At the r2SCAN level, B at an interstitial site in monoclinic hafnium oxide (total magnetic moment 0 μB for q = -1 and 1 μB for q = -2) (remark: one charge is never the lowest (negative U); the host also self-traps holes; such energies were too low in their lab check) shows a vertical emission energy for radiative capture of a hole by the defect in charge state -2 of 2.85 eV.